DFT results

[r2SCAN ΔSCF] TaN(001)/a-Al2O3/TaN(001) stack with 4.8 extra O atoms per nm², Al atom (bonded to 4 O at 1.75 to 1.79 Å; 5.0 Å into the amorphous Al2O3 from the electrode's outer plane) in a stack (remark: atoms' shifts narrowly missed their lab check; one small model of the interface; the stack has a lower, rebuilt form; the shift's zero is unsure by a few tenths of an eV; the frozen core made Al's shifts 12% off in test molecules): Al 2p binding energy shift relative to the average in amorphous Al2O3 at 3 to 5.5 Å from the metal = 0.11 eV
[rev-vdW-DF2] the reaction Cu(dmap)2* → Cu(CH3N(CH3)CH2CH(CH2)O)(dmap)* + H* on Al-terminated θ-CuAl2(001) precovered with 5.5 CH3 per nm², 1.83 nm² cell, dmap: 1-dimethylamino-2-propoxide (remark: the surface itself rearranges; the layer rearranges into a higher form than its reference, and a lower one may exist): dTS(C-H), breaking bond = 1.68 Å, TS imaginary mode frequency with a frozen slab (absolute value) = 1095 cm-1, net adsorbate charge at the transition state from Bader analysis = -2.73 e, zero-point energy contribution to the forward activation barrier = -0.20 eV
[r²SCAN] a-InGaZnO (In:Ga:Zn = 2:1:2), 28 In atoms, defect-free, quenched sample 2 (remark: not checked against measurements; a learned potential made the glass): rms deviation of per-atom initial-state In 1s shifts from their mean = 0.29 eV, min. In 1s ΔEB (initial state, vs. mean) = -0.60 eV, largest upward shift of the In 1s core-level binding energy from its site-averaged value (initial-state model) = 0.51 eV
[HSE06 on r2SCAN+rVV10 geometries] Pca2₁ Hf0.5Zr0.5O2 with 6.25% Gd on cation sites, compensated by vacancies on 1.56% of O sites, (111) film at +1% biaxial strain, one quasi-random Hf15Zr15Gd2O63 cell, uniform polarization reversal with the polar and spacer layers swapping roles (remark: 4f levels left out): computed energy gap (at the transition state) = 5.18 eV